Calculated properties

CHC on the (111) surface of iridium
functional: rev-vdW-DF2
minimum bond length from adsorbed-species carbon to surface iridium: 1.90 Å
C–C bond length in the adsorbate: 1.35 Å
intra-adsorbate C–H bond length: 1.09 Å